Within phonons alone in PBEsol, at 300 K, CsTi3Bi5 (P6/mmm) is found to have an electronic mean free path ℓ at T = 300 K of 8.8 nm.
The (112) surface of CaAu2 (Imma) was studied in GGA-PBEsol, where its electron work function equals 3.87 eV.